r2SCAN meta-GGA run on α-In2Se3-type AlGaS2Se monolayer, atomic planes S/Al/Se/Ga/S from bottom to top, the polar form is the one with its fourfold metal below, in a form that is polar, but stacked as AbBaC, on its own relaxed lattice (remark: not checked against measurements) finished: E − E_polar = -15.86 meV per 5-atom cell
DFT (PBEsol) run on α-In2Se3-type AlInSe2Te monolayer, atomic planes Se/Al/Te/In/Se from bottom to top, the polar form is the one with its fourfold metal below, in a form with sixfold metals and the middle anion centred (AbCaB), on the polar form's lattice (remark: not checked against measurements; rough, as the gap is nearly or fully closed; the gap closes away from the polar form, so it's sensitive to the k-mesh; the polar form is unstable) finished: E − E_polar = -99.85 meV per 5-atom cell
r2SCAN+rVV10 run on an α-In2Se3-type monolayer of Ga2SeTe2 (Se-Ga-Te-Ga-Te from the bottom), the polar form is the one with its fourfold metal below, lowest form kept from a search in a 1×2 cell, on the polar form's lattice, space group P1 (remark: not checked against measurements; rough, as the gap is nearly or fully closed; the gap closes away from the polar form, so it's sensitive to the k-mesh; the polar form is unstable; only roughly relaxed, and may have returned to the polar or another known form) finished: E − E_polar = -188.00 meV per 5-atom cell
HSE06 on r2SCAN+rVV10 geometries run on an α-In2Se3-type monolayer of Ga2O3, in a form with sixfold metals and the middle anion centred (AbCaB), on the polar form's lattice (remark: not checked against measurements) finished: E − E_polar = 159.86 meV per 5-atom cell
DFT-LDA run on α-In2Se3-type AlInS2Se monolayer, atomic planes S/Al/Se/In/S from bottom to top, the polar form is the one with its fourfold metal below, in a form with the polarity reversed, on its own relaxed lattice (remark: not checked against measurements) finished: E − E_polar = -46.63 meV per 5-atom cell
r2SCAN meta-GGA run on an α-In2Se3-type monolayer of AlInS3 (S-Al-S-In-S from the bottom), the polar form is the one with its fourfold metal below, in a form with the polarity reversed, on its own relaxed lattice (remark: not checked against measurements) finished: E − E_polar = 286.88 meV per 5-atom cell